First-principles data

| Compound | Space group | Case | Theory | Remark | Result | measured |
|---|---|---|---|---|---|---|
| Sb2Te3 | No. 166 | under 6 GPa pressure | PBE+D4 | - | lowest optical phonon at the zone centre (negative if imaginary) 64.73 cm⁻¹ | - |
| D022 ZrAl3 | I4/mmm | - | LDA | - | density of states within about 0.2 eV of the Fermi level 0.351 states/eV per atom; mean Fermi velocity 5.835 10⁵ m/s | - |
| MgZnSiO4 | No. 24 | sheared by +4.5% between the [010] and [100] axes | HSE06@PBE | - | computed smallest direct gap 5.379 eV | - |
| zincblende SiGe | - | under 4 GPa pressure | GGA-PBE | - | volume 21 Å³/atom | - |
| Ba3Ru2O7 | No. 139 | [001] axis strained by +2%, remaining dimensions unchanged | GGA-PBEsol | - | mean distance to the nearest neighbour 2.192 Å; shortest distance from O to its first shell of neighbours 1.975 Å; longest distance from O to its first shell of neighbours 2.079 Å | - |
| Fe2CoNi3B6 | No. 38 | - | GGA-PBEsol | - | lattice constant a 2.997 Å; lattice constant b 8.545 Å; lattice constant c 7.261 Å; density 7.350 g/cm³; mean distance to the nearest neighbour 1.949 Å | - |
| Bi3AsO7 | No. 2 | +1% (001) biaxial strain | GGA-PBE | - | mean electron effective mass 0.90 m_e | - |
| NbW | No. 65 | uniaxial strain ε = +1.5% along [010] | optB88-vdW | - | density of states within about 0.2 eV of the Fermi level 0.620 states/eV per atom; mean Fermi velocity 7.662 10⁵ m/s; energy relative to the unstrained cell 2.157 meV/atom; uniaxial stress, positive in tension 2.584 GPa | - |
| TaMoS4 | No. 187 | -2.4% (0001) biaxial strain | PBE+D3(BJ) | - | strain normal to the (0001) plane 0.622 % | - |
| PbCdSe2 | No. 156 | - | GGA-PBEsol | - | volume 33 Å³/atom | - |
| GaAlSb2 | No. 8 | uniaxial strain ε = -1.6% along [001] | LDA | doubtful: the gap is so narrow that the bands may be inverted | hole mass (harmonic mean over directions) 0.130 m_e | - |
| Cd6MgSeTe6 | No. 8 | - | GGA-PBE | - | mean electron effective mass 0.07 m_e | - |
| 2H-SnS2 | P-3m1 | - | HSEsol | - | computed band gap 2.0 eV | band gap 2.3 eV (hexagonal) |
| layered perovskite Sr2MoO4 | No. 139 | under 6 GPa pressure | GGA-PBEsol | - | change in volume -3.593 % | - |
| SnHfO4 | No. 65 | in the unit cell of SnGeO4 | GGA-PBEsol | without LO-TO splitting | highest zone-center phonon frequency 947 cm-1 | - |
| Al4C2Ge | No. 160 | - | GGA-PBE | - | density of states within about 0.2 eV of the Fermi level 0.254 states/eV per atom | - |